Task: estimate the MACE-MPA-0 (machine-learned potential) result for In3AlBa6O12 (Amm2, orthorhombic) (remark: doubtful: the cell and its end members may not have kept one structure).
Answer: Ba3In2O6–Ba3Al2O6 mixing energy (I4/mmm endmembers as reference) 1.785 meV atom⁻¹